Computed values

Task: estimate the a learned potential, on a structure that the potential relaxed and DFT didn't result for Ga$_{2}$Ge$_{2}$Li [I$\bar{4}$2d].
Answer: volume after relaxation with a machine-learning interatomic potential instead of DFT 19.80 Å^3/atom, energy of formation ΔE$_{f}$ from a machine-learned interatomic potential at the geometry optimized with that potential rather than DFT -0.117 eV atom⁻¹ and energy relative to competing phases from a machine-learning potential, on a geometry optimized with the potential but not with DFT 67 meV/atom

Task: estimate the r²SCAN result for Cd$_{2}$O$_{6}$PbTi [R3].
Answer: heat of formation -1.80 eV atom⁻¹

Q: What does GGA-PBEsol give for Cu$_{5}$Rb$_{3}$Se$_{5}$ [C222$_{1}$] (wavelength: 2480, thickness: 10)?
A: The minimum plasma frequency over polarization directions is 0.13 eV, the ratio of the second-largest to the largest principal plasma energy is 0.95, the transparency bandwidth above the lowest plasmon energy is 1.20 eV, the R(2480 nm) is 55 %, the LSPR quality factor −ε′/ε″ (λ = 2480 nm) is 0.68 and the lightness L* is 34.

Q: What does GGA-PBEsol give for CuOPbSe [P4/nmm]?
A: The net magnetic moment μ is 0.00 μB/atom.

Q: What does r²SCAN give for LiHo2O3 [Immm]?
A: The theoretical density is 9.23 g/cc and the density of states at the Fermi level is 0.172 per eV per atom.

Task: estimate the r²SCAN result for AlN$_{2}$Y [I$\bar{4}$2d].
Answer: calculated bandgap 3.30 eV

Task: estimate the r²SCAN result for SrCaV2O6 [Pmn21].
Answer: volume per atom 11.0 Å^3/atom

Q: What does HSE06 give for Cs$_{6}$Ge$_{6}$Tl$_{6}$Zn [R$\bar{3}$]?
A: The calculated minimum direct band gap is 1.18 eV and the calculated band-gap energy (incl. SOC) is 1.08 eV.

Task: estimate the r²SCAN result for Co$_{2}$KP$_{2}$ [I4/mmm].
Answer: heat of formation -0.58 eV atom⁻¹

Task: estimate the HSE06+D3 result for PtSe$_{4}$Sn [P2/c].
Answer: calculated bandgap 0.89 eV

Task: estimate the r2SCAN+rVV10 result for the (01-12) surface of Dy9H11S8 [R-3m].
Answer: E$_{surf}$ 1.21 J/m^2

Q: What does r2SCAN+rVV10 give for β-CSi?
A: The net magnetic moment μ is 0.00 μB/atom.

Task: estimate the r²SCAN result for the (110) ErMn₄Fe₂Sn₆ surface [Cmm2].
Answer: E$_{surf}$ 1.00 J/m^2

Q: What does r²SCAN give for AlMgNi$_{2}$ [Fm$\bar{3}$m]?
A: The net magnetic moment μ is 0.00 μB/atom.

Task: estimate the r²SCAN result for GeN$_{4}$Zr$_{2}$ [Fd$\bar{3}$m].
Answer: volume per atom 12.5 Å^3/atom

Task: estimate the r²SCAN result for MgZn2O3 [Immm].
Answer: volume per atom 9.6 Å^3/atom

Task: estimate the r²SCAN result for HfAl4C4 [R3m].
Answer: bulk modulus B$_{0}$ 186 GPa

Task: estimate the r2SCAN+rVV10 result for Ba$_{2}$BiO [Fd$\bar{3}$m].
Answer: elastic shear modulus 12 GPa and modulus of elasticity 33 GPa

Q: What does r²SCAN give for the Hf$_{6}$N$_{15}$Sc$_{8}$Zn(133) surface [C2/m]?
A: The work function φ is 2.05 eV.

Q: What does r2SCAN+rVV10 give for Ag$_{2}$MgO$_{4}$ [I4$_{1}$/a]?
A: The volume per atom is 11.2 Å^3/atom.

Task: estimate the r2SCAN, from the optical spectrum result for As$_{4}$CsFe$_{4}$Na [P4/mmm].
Answer: plasma frequency of the conduction electrons 2.49 eV

Task: estimate the r2SCAN+rVV10 result for Mg$_{3}$Te$_{4}$Tl$_{2}$ [Pnma].
Answer: net magnetic moment μ 0.00 μB/atom

Q: What does r2SCAN+rVV10 give for AgBi$_{2}$S$_{5}$SnTl [R3m]?
A: The net magnetic moment μ is 0.00 μB/atom.

Q: What does r2SCAN+rVV10 give for Be5Te4S [P21]?
A: The volume per atom is 20.6 Å^3/atom.

Q: What does HSE06 give for Ge$_{3}$Se$_{2}$ [P$\bar{3}$m1]?
A: The heat of formation is -0.09 eV atom⁻¹.

Q: What does r²SCAN give for Mg5Al6O14 [P-1] (temperature: 300)?
A: The 4ph scattering rate Γ$_{4ph}$ normalised by the total rate for heat-carrying modes at 300 K (BTE with r2SCAN force constants) is 2.4 % and the mean free path above which phonons carry half of the heat at 300 K (Boltzmann transport, r²SCAN) is 72.6 nm.

Task: estimate the r2SCAN+rVV10 result for BCdKSe$_{3}$ [Cc].
Answer: calculated minimum direct band gap 2.74 eV

Task: estimate the r²SCAN result for AgO$_{2}$Tl [I4/mmm].
Answer: heat of formation -0.38 eV atom⁻¹

Q: What does r²SCAN give for the MoPt$_{2}$(031) surface [Immm]?
A: The work function φ is 5.06 eV.

Task: estimate the r2SCAN with the gap of G₀W₀@r2SCAN, with independent particles result for Mg$_{2}$N$_{2}$Sr [P$\bar{3}$m1] (gap: G0W0, wavelength: 193, period: 100, width: 30, height: 150).
Answer: film refractive index at 193 nm 2.29 and Im(ñ) of the film at 193 nm 1.01

Q: What does r²SCAN give for Ti4TaN5 [I4/m]?
A: The net magnetic moment μ is 0.00 μB/atom.

Q: What does HSE06 give for Hg$_{3}$Mg$_{3}$Rb$_{4}$Te$_{8}$ [C2]?
A: The calculated minimum direct band gap is 2.44 eV and the calculated band-gap energy (incl. SOC) is 2.23 eV.